formula & space group & case & theory & remark & result \\
\hline
orthorhombic Cu2GeSSe2 & Cmc2_1 & (100) surface plane, 11.5 Å film & BLYP & - & E_vac − E_CBM 3.94 eV \\
trigonal La2Sr & P-3m1 & (10-11) surface plane, 18.6 Å film & HSE06 & - & N(E) within ~0.2 eV of EF 1.192 states/eV per atom \\
monoclinic CuTi10Sb5 & C2 & neutral Ti vacancy (15-fold site), 32-atom cell & LDA & - & N(E) within ~0.4 eV of EF 1.054 states/eV per atom \\
orthorhombic SrO2 (strontium dioxide) & Cmcm & - & EV93 & - & calculated direct gap Eg,dir 3.295 eV \\
hexagonal BiInTi4N2 & P-6m2 & (11-20) surface plane, 8.0 Å film & HSE06 & - & N(E) within ~0.2 eV of EF 0.413 states/eV per atom \\
La2Ni2Ga & C2/c & (010) surface, 11.0 Å film & PET-OMat-S (machine-learned potential) & - & surface energy 0.95 J/m2 \\
monoclinic CdNaSbS3 & C2/c & - & SevenNet-l3i5 (machine-learned potential) & - & E_f -0.65 eV per atom \\
orthorhombic Ca2CuO3 (dicalcium cuprate) & Immm & Ga atom occupying a Cu lattice site, 1 in 5 & HSE06 & - & N(E) within ~0.4 eV of EF 0.112 states/eV per atom \\
Na2Ti6O13 & C2/m & neutral Ti-on-Na antisite, 42-atom cell & r²SCAN & - & maximum local spin moment 1.290 μB \\
monoclinic In4NP2As & Pm & neutral As-on-N antisite, 32-atom cell & r²SCAN+D3(BJ)-ATM+SOC & - & calculated occupied-unoccupied gap 0.000 eV \\
cubic PdBi2 & Pa-3 & - & HSE06 & - & N(E) within ~0.4 eV of EF 0.382 states/eV per atom \\
orthorhombic Zn2Hg2CdSe5 & Imm2 & (010) surface plane, 8.3 Å film & LDA & - & surface energy 0.39 J/m2 \\
tetragonal ZnBeS2 & I-42d & (110) surface plane, 5.4 Å film & PBEsol & - & surface energy 0.67 J/m2 \\
orthorhombic MnTe2 (manganese ditelluride) & Cmcm & Nb atom occupying a Mn lattice site, 1 in 8 & optB88-vdW & doubtful: it includes the strain energy of another functional's geometry & substitution energy -0.50 eV \\
Ba6IrPt & R-3 & (11-20) surface, 11.4 Å film & TASK & - & calculated bandgap 0.00 eV \\
monoclinic YSrF5 & C2/c & Ti atom occupying an Y lattice site, 1 in 4 & HSE06 & doubtful: two programs disagree under PBEsol & substitution energy 3.16 eV \\